{"compound": "VW3S7Se", "space_group": "#156", "method": "LDA", "DOS within ~0.4 eV of E_F [states/eV per atom]": 0.216, "spin polarisation near the Fermi level [%]": -4.32, "largest atomic spin magnetic moment [μB]": 0.349}
{"compound": "Pt5B4", "space_group": "#194", "system": "keeping the Rh5B4 lattice", "method": "RPBE", "DOS within ~0.4 eV of E_F [states/eV per atom]": 0.378}